Computed values

formula	symmetry	functional	ε1 at 633 nm	imaginary part of the relative permittivity at 633 nm
Ag3InGa3	P63/mmc	r2SCAN	-30	17
AuAsTe	No. 8	r2SCAN+rVV10	-8.9	18
FeB-type HfSi	Pnma	r2SCAN	0.50	20
Ni3Au2Ga8	No. 65	r2SCAN	-8.8	22
La2MgIr4Ga3	No. 115	r2SCAN	4.7	22
La3Ni4Cu2	No. 12	r2SCAN	-2.0	24
CaAu2GaAl	No. 129	r2SCAN	-10	15
Y3AuN	Pm-3m	r2SCAN	8.6	9.8
RhIr	No. 12	r2SCAN	-16	40
FeNi3	Pmmm	r2SCAN	-7.8	29
Y2In3Ga2	No. 65	r2SCAN	-7.0	23
Cu5Au2Ge	No. 139	r2SCAN	-12	12
Pd3Pt3Cu2	No. 47	r2SCAN	-18	20
Ba2Ag5Zn5	No. 38	r2SCAN	-13	14
Ti2Fe3Si	P63/mmc	r2SCAN	1.6	28
Sr3YFe2O9	No. 164	r2SCAN+U	2.8	3.0
PtCu4Au5	No. 123	r2SCAN	-11	11
Sc6Zn2Al	No. 71	r2SCAN	-4.8	15
Sc2IrGe2	No. 12	r2SCAN	8.7	18
Y2Rh3Ir3B4	No. 10	r2SCAN	0.04	19
Mg2IrPt	P4/mmm	r2SCAN	-11	20
Ca3Cu4Ga2	No. 12	r2SCAN	-8.9	17
Zr4AuGa	P4/mcc	r2SCAN	-3.5	21
SrAu2Sb	No. 63	r2SCAN	7.3	16